{"formula": "MnPbTl2Cl6", "sg": "P-1, No. 2", "xc": "r2SCAN+U+rVV10", "volume per atom [Å³/atom]": 28.4}
{"formula": "Sc3RuGa2", "sg": "P4/mmm", "xc": "DFT (r2SCAN)", "principal component of the electric field gradient at the ruthenium site [×10²¹ V/m²]": 4.14, "electric field gradient asymmetry η at the ruthenium nucleus": 0.00, "modulus of the ruthenium nuclear quadrupole coupling e²Qq/h [MHz]": 46.0, "highest-frequency Ru NQR line [MHz]": 13.8, "principal component of the electric field gradient at the gallium site [×10²¹ V/m²]": -1.65, "electric field gradient asymmetry η at the gallium nucleus": 0.00}
{"formula": "AgTeS2O8", "sg": "C2/m, No. 12", "xc": "r2SCAN+rVV10", "hole effective mass at 8° from [101] [m0]": 1.5, "hole effective mass at 2° from [10−1] [m0]": 5.8, "b-axis hole effective mass [m0]": 7.5}
{"formula": "Pd3Ag2Au6", "sg": "C2/m", "xc": "DFT (r2SCAN)", "single-crystal elastic constant C11 [GPa]": 208, "single-crystal elastic constant C12 [GPa]": 134, "single-crystal elastic constant C13 [GPa]": 118, "single-crystal elastic constant C22 [GPa]": 184, "single-crystal elastic constant C23 [GPa]": 138, "single-crystal elastic constant C33 [GPa]": 202}